DFT results

With DFT-r2SCAN, we obtain for Ga1 N1 Sb1 Y4 in Cmcm a D(EF) of 0.57 per eV per atom.

Calculations on Ca2 Pt2 Si3 in Cmcm with DFT-r2SCAN yield a D(EF) of 0.26 per eV per atom.

With DFT-r2SCAN, we obtain for Ir2 Sc5 Sn4 in Pbam a D(EF) of 0.42 per eV per atom.

Calculations on Bi2 In8 Sn3 in C2/m with DFT-r2SCAN yield a D(EF) of 0.47 per eV per atom.

Calculations on Zr2Ni21B6 in Fm-3m with DFT-r2SCAN yield a D(EF) of 0.66 per eV per atom.

With DFT-r2SCAN, we obtain for Y2Cu3AuGe4 in P-4m2 a D(EF) of 0.36 per eV per atom.

With DFT-r2SCAN, we obtain for C1 Ni2 Rh4 Sc2 in I4/mmm a D(EF) of 0.52 per eV per atom.

Calculations on Se2 Yb1 in P4/nmm with DFT-r2SCAN yield a D(EF) of 1.48 per eV per atom.

Calculations on Au6 Ca1 In1 in Pm-3 with DFT-r2SCAN yield a D(EF) of 0.28 per eV per atom.

With DFT-r2SCAN, we obtain for Os1 Sc6 Te2 in P-62m a D(EF) of 0.85 per eV per atom.

With DFT-r2SCAN, we obtain for C1 N2 O3 Ti6 in C2/m a D(EF) of 0.42 per eV per atom.

Calculations on Mn2 Si1 in P-62m with DFT-r2SCAN yield a D(EF) of 0.35 per eV per atom.

With DFT-r2SCAN, we obtain for Ag4 Ba1 Sn6 in P-6m2 a D(EF) of 0.38 per eV per atom.

With DFT-r2SCAN, we obtain for Sc2Rh5ZnSi2 in P4/mbm a D(EF) of 0.18 per eV per atom.

Calculations on C1 Ca2 in P4/mmm with DFT-r2SCAN yield a D(EF) of 0.85 per eV per atom.

Calculations on Ag1 Al3 Au4 Sr2 in P-4m2 with DFT-r2SCAN yield a D(EF) of 0.42 per eV per atom.